tetragonal AgBO4Zn2 [#121] by r2SCAN shifted to the HSE06 gap -> refractive index at long wavelengths 1.97, electronic permittivity 3.88, refractive index at 589 nm 2.02, birefringence at long wavelengths 0.035, birefringence at 589 nm 0.040, onset of direct absorption at 1 per μm 3.13 eV